First-principles data

When a pair of neutral Sb and Hg atoms in vacuum (lowest electronic state found, head-on collision, by centre-of-mass energy) is calculated with scalar-relativistic r2SCAN (remark: not checked against measurements), the distance of closest approach r_0 at E = 1000 eV is 0.772 Å and the distance of closest approach r_0 at E = 3000 eV is 0.568 Å.

We ran r2SCAN+rVV10 on monoclinic (P21/c) ZrO2 with Y on 6.25% of the cation sites and Nb on 6.25% of the cation sites (clamped to the polar phase's (001) plane at +2% biaxial strain, in its own lowest orientation, one quasi-random Zr28Y2Nb2O64 cell) and found that its effective number of nearest neighbors of O is 3.4 and its average bond length l_av of O is 2.139 Å.

We ran RPBE on chlorine displaced off-center from the niobium lattice site in Al₃Nb (I4/mmm) (D022 structure) (remark: not checked against measurements) and found that its relative formation energy of Cl (most stable site = 0) under extreme Al-rich conditions, at which a native defect forms at no energy cost is 0.00 eV, its relative formation energy of Cl (most stable site = 0) under extreme Nb-rich conditions, at which a native defect forms at no energy cost is 0.99 eV and its ΔE_f relative to the most stable Cl site (midpoint chemical potentials) is 0.00 eV.

When one Cl₂ molecule on a suspended pristine bilayer of hexagonal SiO₂ (at the transition state for passing through) is calculated with HSE06-D3(BJ) on r2SCAN+rVV10 geometries, the computed E_g at Γ (84-atom periodic sheet) is 4.18 eV.

We ran PBEsol (partly with r2SCAN force constants) + T-matrix and Boltzmann transport on Ru on Al's site in zinc-blende AlAs (F-43m) (charge +1, no free-carrier scattering, 1e20 defects/cm³) (remark: the same calculation in r2SCAN missed its lab check on dopants that give free carriers; the defect's scattering is probably a little low) and found that its ⟨τ_ph-def⁻¹⟩ at 0.5 THz is 0.024 ns⁻¹, its ⟨τ_ph-def⁻¹⟩ at 1 THz is 0.41 ns⁻¹, its ⟨τ_ph-def⁻¹⟩ at 1.5 THz is 3.3 ns⁻¹, its ⟨τ_ph-def⁻¹⟩ at 2 THz is 33 ns⁻¹, its ⟨τ_ph-def⁻¹⟩ at 3 THz is 40 ns⁻¹ and its ⟨τ_ph-def⁻¹⟩ at 4 THz is 47 ns⁻¹.

We ran ωB97M-V//ωB97X-D3(BJ) on gaseous SnFI (name: fluoroiodotin) (remark: not checked against measurements) and found that its IE_v is 9.56 eV, its adiabatic IE is 9.10 eV and its adiabatic electron affinity is 1.56 eV.

We ran harmonic transition-state theory on rev-vdW-DF2 on CH₃CH* → CH₃* + CH* on hex. MoSi₂(10-11) (Si-term.) (remark: this method missed its lab check on barriers) and found that its log10 k_fwd (s⁻¹) at 200 °C is -5.2, its log10 k_fwd (s⁻¹) at 300 °C is -2.0, its log10 k_fwd (s⁻¹) at 400 °C is 0.2 and its log10(k_rev/s⁻¹) at 300 °C, per site at unit coverages is -3.2.

When layered hexagonal (held flat) AlN with B on 25% of the cation sites, with the dopants filling whole columns along c (stress-free, Al36B12N48 cell) is calculated with PBEsol (remark: not checked against measurements), the relative energy (wurtzite phase = 0) is 312.0 meV per formula unit.

When the removal of one surface atom as GeCl2(g) on originally adsorbate-free Ge(100) with buckled dimer rows in p(2×2) order, with 4.7 Cl nm⁻² added by adsorption (1.28 nm² cell) is calculated with HSE06//r2SCAN+rVV10 (remark: not checked against measurements; an upper bound), the removal energy at the easiest site found, with any ligands taken from the surface is 3.13 eV.

We ran CCSD(T)//ωB97X-D3(BJ) on Ni–NH₂ bond cleavage in gas-phase Ni(NH₂) (remark: not checked against measurements; spin-contaminated) and found that its bond strength (BDE, 0 K) is 2.88 eV.

When the third transition state in the aqueous cleavage of the Si-O bond of Si(OPO(OH)2)(OSiH3)2-OSiH3 (a cluster model of SiO2) by acid hydrolysis with H3O⁺ (3 further explicit waters, etchant at 1 mol/L, associative path; at this point: Si-O breaks and H transfer) is calculated with ωB97M-V/SMD//B3LYP-D4, the Si-O Wiberg bond order (bond to the leaving group) is 0.30, the IAO net charge q(Si) of the central atom is 1.90 e and the leaving O atom charge (IAO) is -0.83 e.

We ran r2SCAN on an O atom (neighbours In at 2.15 Å (which has 6 O), In at 2.22 Å (6 O), In at 2.26 Å (6 O), In at 2.34 Å (5 O); 3.87 Å from the defect) at an O vacancy (charge +2; the missing O was bonded to 3 In and 1 Zn; nearest metals In at 2.5 Å, In at 2.5 Å, In at 2.6 Å, Zn at 2.7 Å and In at 3.3 Å) in non-crystalline In–Ga–Zn oxide with [In]:[Ga]:[Zn] = 10:1:1 (remark: such values missed their lab check; a learned potential made the glass) and found that its nuclear quadrupole coupling constant C_Q of ¹⁷O is -1.39 MHz and its asymmetry parameter η of the electric field gradient tensor is 0.64.

We ran ωB97M-V//ωB97X-D3(BJ) on the formation of the OsF₃⁺/F⁻ ion pair in electron collisions with free OsF₄ molecules (remark: not checked against measurements; a ground state's spin is unsure) and found that its E_th (thermochemical, 0 K) is 10.60 eV.

We ran rev-vdW-DF2 on Si(CH₃)₂(OH) on Mo(110) and found that its d_min(Si–Mo), adsorbate Si to surface Mo is 2.58 Å, its d_min(C–Mo), adsorbate C to surface Mo is 2.69 Å, its d_min(O–Mo), adsorbate O to surface Mo is 2.24 Å, its maximum C–Si bond distance in the adsorbate is 1.91 Å and its r(Si–O) within the adsorbate is 1.77 Å.

We ran r2SCAN on an O atom (bonded to 1 In and 4 Zn; to 1 In and 3 Zn without the defect; 3.25 Å from the defect) at interstitial H (charge -1; as a hydroxyl; nearest metals Zn at 2.3 Å, Zn at 2.6 Å, Zn at 2.6 Å, Zn at 2.6 Å and Zn at 2.7 Å) in amorphous In-Zn oxide (In:Zn = 1:2) (remark: such values missed their lab check; a learned potential made the glass; it may ionize in a larger cell; metals trap two of the electrons, and in HSE06 such forms are almost never as stable as charge +1; the sign means little, as η is near 1) and found that its nuclear quadrupole coupling constant C_Q of ¹⁷O is 2.21 MHz and its asymmetry parameter η of the electric field gradient tensor is 0.98.

When gaseous RuOF4 (10 Pa in 100 Pa of N2) is calculated with unimolecular rate theory on ωB97M(2)//PBE0-D3(BJ) (remark: the same calculation in ωB97M-V missed its lab check on main-group rates), the upper bound on the total one-step unimolecular decomposition rate constant, as log10(k/s⁻¹), at 100 °C is -23.4, the upper bound on the total one-step unimolecular decomposition rate constant, as log10(k/s⁻¹), at 200 °C is -15.1, the upper bound on the total one-step unimolecular decomposition rate constant, as log10(k/s⁻¹), at 300 °C is -9.9, the upper bound on the total one-step unimolecular decomposition rate constant, as log10(k/s⁻¹), at 400 °C is -6.4 and the temperature where the upper bound to the summed rate of one-step unimolecular decomposition pathways equals 0.01 s⁻¹ is 600 °C.

We ran DD-RSH-CAM on silicon on the sulfur site in greenockite (CdS) (remark: a further charge may be stable) and found that its most positive stable charge is 4 e.

We ran r2SCAN with semicore states on a Ga atom (bonded to 6 O at 1.91 to 2.20 Å) in amorphous In-Ga-O with In:Ga = 1:5 (defect-free, quenched sample 2) (remark: such values missed their lab check; a learned potential made the glass) and found that its NQCC C_Q for Ga-71 is 8.9 MHz.

When Zr₂Ni₂Sn (P4/mbm) (r2SCAN structure) is calculated with r2SCAN, the mean Fermi velocity v_F is 4.61 ×10⁵ m/s.

When gaseous IrF3Cl (name: chlorotrifluoroiridium) is calculated with PBE0-D3(BJ)//ωB97X-D3(BJ) (remark: not checked against measurements; a ground state's spin is unsure), the adiabatic IE is 11.41 eV.

When the gas-phase reaction HfHCl3 → HfHCl2 + Cl is calculated with a collision-limit estimate on CCSD(T)//PBE0-D3(BJ) (remark: not checked against measurements), the log10 of an upper bound on the high-pressure rate constant in s⁻¹ at 200 °C is -40.2, the log10 of an upper bound on the high-pressure rate constant in s⁻¹ at 300 °C is -30.2 and the log10 of an upper bound on the high-pressure rate constant in s⁻¹ at 400 °C is -23.1.

We ran a collision-limit estimate on CCSD(T)//PBE0-D3(BJ) on the gas-phase reaction Fe(CO)4(PMe3) → Fe(CO)3(PMe3) + CO (remark: not checked against measurements; a ground state's spin is unsure; the program warned about an electronic state) and found that its log10 of an upper bound on the high-pressure rate constant in s⁻¹ at 200 °C is -1.4, its log10 of an upper bound on the high-pressure rate constant in s⁻¹ at 300 °C is 2.4 and its log10 of an upper bound on the high-pressure rate constant in s⁻¹ at 400 °C is 5.0.

We ran HSE06 on a boron–vacancy defect pair (B_{Si}–V_{O}) in zircon-type HfSiO₄ (in its lowest form at each charge) (remark: the supercell may bias an open shell's anisotropy; not checked against measurements) and found that its strain derivative of the defect formation energy, dE_f/dε, for biaxial tension in the (001) plane, q = +2, E_F at the VBM is 3 meV/%, its strain derivative of the defect formation energy for uniaxial stress along [100] (tensile strain positive), charge state +2, E_F at the VBM, minimum over defect orientations is -71 meV/% and its max. dE_f/dε over orientations (uniaxial stress ∥ [100], tensile ε > 0, q = +2, E_F = E_VBM) is 73 meV/%.

When Cu on the Si site at the Σ11 (113)[1-10] symmetric tilt grain boundary in fluorite CoSi₂ (one solute atom per 0.94 nm²) is calculated with PBEsol (remark: not checked against measurements; the fracture surfaces are metastable), the Rice-Wang strengthening energy per solute atom (positive = strengthening, negative = embrittling), solute left at its as-cleaved site is 0.81 eV.

We ran r2SCAN-D4//ωB97X-D3(BJ) on dissociative electron attachment to gas-phase AlCl(OH₂) yielding rearranged Al(OH₂)⁻ and Cl (remark: not checked against measurements) and found that its E_th (thermochemical, 0 K) is 2.28 eV.

We ran B2GP-PLYP-D3(BJ)//ωB97X-D3(BJ) on the gas-phase ion-pair formation e⁻ + Nb(SH)4 → Nb(SH)3⁺ + SH⁻ + e⁻ (remark: not checked against measurements) and found that its E_th (thermochemical, 0 K) is 8.66 eV.

When the CH₃NC(CH₃)NCH₂–ScSi(010) adsorption system (scandium/silicon surface termination, Miller indices in the c < a < b setting) is calculated with detailed balance with unit sticking on rev-vdW-DF2 (remark: this method missed its lab check on binding energies; the program warned about an electronic state), the log10(k_d/s⁻¹) for desorption at 200 °C is -16.1, the log10(k_d/s⁻¹) for desorption at 300 °C is -10.0 and the log10(k_d/s⁻¹) for desorption at 400 °C is -5.8.

When Al-doped monoclinic HfO₂ (P21/c) with Al on 6.25% of cation sites and charge-compensating vacancies on 1.56% of O sites (clamped to the polar phase's (001) plane at +3% biaxial strain, in its own lowest orientation, one quasi-random Hf30Al2O63 cell) is calculated with r2SCAN+rVV10, the effective number of nearest neighbors of Al is 5.0, the average bond length l_av of Al is 1.919 Å, the effective number of nearest neighbors of Hf is 6.5, the average bond length l_av of Hf is 2.122 Å, the effective number of nearest neighbors of O is 3.3 and the average bond length l_av of O is 2.110 Å.

We ran r2SCAN on r2SCAN+rVV10 geometries on a Ti atom (in Cl3Ti; bonded to 3 Cl, and to 3 N of the surface) of the adsorbed product of the step N-H* + TiCl4 → N-TiCl3* + HCl on TiN(111) slab capped by a complete layer of NH in place of the next N plane (coverage 1.08 per nm²) (remark: an idealized termination; the product may have lower forms) and found that its Ti Bader charge (ground state) is 2.04 e, its Bader charge on Ti in the core-hole state, including the charge of the hole is 1.69 e and its Bader electrons gained by the adsorbate upon core-hole creation (overestimates the charge transfer) is 1.23.

When gaseous Rh(MeCp)2 (name: bis(methylcyclopentadienyl)rhodium) is calculated with ωB97M-V without VV10//ωB97X-D3(BJ), the μ_tot is 0.52 D.

When CH₂C(CH₂)CO(ads) → CH₂CCH₂(ads) + CO(ads) on Ru(10-11) is calculated with harmonic transition-state theory on rev-vdW-DF2 (remark: this method missed its lab check on barriers), the log10 k_fwd (s⁻¹) at 200 °C is 8.6, the log10 k_fwd (s⁻¹) at 300 °C is 9.6, the log10 k_fwd (s⁻¹) at 400 °C is 10.2 and the log10(k_rev/s⁻¹) at 300 °C, per site at unit coverages is 1.8.

We ran r2SCAN+rVV10 on an individual Ir adatom on Cu(111) at +1.5% (tensile) in-plane biaxial strain (remark: functionals disagree on its spin) and found that its adatom–Cu bond length (shortest) at the lowest-barrier diffusion transition state is 2.36 Å, its perpendicular height at the transition state for the most favourable hop, referenced to the clean surface's highest atom is 1.76 Å, its Bader charge in the transition state (TS) of the easiest hop is -0.38 e and its magnitude of the Hirshfeld atomic spin population N↑ − N↓ of the adatom at the easiest hop's saddle point is 1.31 Bohr magnetons.